Calculated properties

With HSE06, we obtain for ZnZrNb₂O₈ (space group P2) a computed band gap of 4.86 eV.
Measurements on Ba2LaBiO6 (monoclinic double perovskite, C2/m) find an optical gap of 1.77 eV (powder, diffuse reflectance). Calculations on Ba₂LaBiO₆ (space group R-3) with HSE06 yield a computed band gap of 3.65 eV.
With HSE06, we obtain for KNaS3 (space group Cmc21) a computed band gap of 2.34 eV.
Calculations on Sr2MgPuS5 (space group Cmc21) with r2SCAN yield a computed band gap of 0.65 eV.
With r2SCAN, we obtain for Sc5MgCu6 (space group Immm) a computed band gap of 0.00 eV.
Calculations on Mg₃MnS₄ (space group P2/c) with HSE06 yield a computed band gap of 3.46 eV.
Calculations on Rb₂NaAlO₃ (space group C2/m) with HSE06 yield a computed band gap of 4.26 eV.
Calculations on PbNiPuO₆ (space group P-31c) with HSE06 yield a computed band gap of 1.05 eV.